When the gas-phase ion-pair formation e⁻ + IrClBr3 → IrBr3⁺ + Cl⁻ + e⁻ is calculated with CCSD(T)//ωB97X-D3(BJ) (remark: not checked against measurements; a ground state's spin is unsure), the thermochemical threshold E_th(0 K) is 7.82 eV.
We ran optB88-vdW//rev-vdW-DF2 on the elementary step MoF₂* + H* → MoF* + HF* on Mo(111) (remark: this method puts whole depositions too far uphill) and found that its energy change of the surface reaction, each species adsorbed on its own is 1.70 eV.